{"compound": "Zr6AgAu", "space_group": "I4/mmm", "method": "DFT-r2SCAN", "density of states at the Fermi level [per eV per atom]": 0.64}
{"compound": "Pd8Pt2Ge", "space_group": "C2/m", "method": "DFT-r2SCAN", "density of states at the Fermi level [per eV per atom]": 1.15}
{"compound": "Mg2TiGa", "space_group": "P4/mmm", "method": "DFT-r2SCAN", "density of states at the Fermi level [per eV per atom]": 0.22}
{"compound": "HoNi5Ge3", "space_group": "Pnma", "method": "DFT-r2SCAN", "density of states at the Fermi level [per eV per atom]": 0.45}
{"compound": "Ir2ZnGa2", "space_group": "P4/mbm", "method": "DFT-r2SCAN", "density of states at the Fermi level [per eV per atom]": 0.26}
{"compound": "ScNi2As2", "space_group": "P4/nmm", "method": "DFT-r2SCAN", "density of states at the Fermi level [per eV per atom]": 0.57}
{"compound": "Gd2Rh5B4", "space_group": "Fmmm", "method": "DFT-r2SCAN", "density of states at the Fermi level [per eV per atom]": 0.28}
{"compound": "Co3Ni3Ir", "space_group": "P63/m", "method": "DFT-r2SCAN", "density of states at the Fermi level [per eV per atom]": 0.87}
{"compound": "NiRhSn", "space_group": "P4/nmm", "method": "DFT-r2SCAN", "density of states at the Fermi level [per eV per atom]": 0.75}
{"compound": "Hf4C2Bi", "space_group": "R-3m", "method": "DFT-r2SCAN", "density of states at the Fermi level [per eV per atom]": 0.50}
{"compound": "SrY2InO", "space_group": "P4/mmm", "method": "DFT-r2SCAN", "density of states at the Fermi level [per eV per atom]": 0.42}
{"compound": "Th7Rh3", "space_group": "P63mc", "method": "DFT-r2SCAN", "density of states at the Fermi level [per eV per atom]": 1.04}
{"compound": "SrAg2In2", "space_group": "I4/mmm", "method": "DFT-r2SCAN", "density of states at the Fermi level [per eV per atom]": 0.43}
{"compound": "CuInSn2", "space_group": "R3m", "method": "DFT-r2SCAN", "density of states at the Fermi level [per eV per atom]": 0.34}
{"compound": "BaAg3Si", "space_group": "P4/nmm", "method": "DFT-r2SCAN", "density of states at the Fermi level [per eV per atom]": 0.43}
{"compound": "La8FeCo2", "space_group": "C2/m", "method": "DFT-r2SCAN", "density of states at the Fermi level [per eV per atom]": 0.94}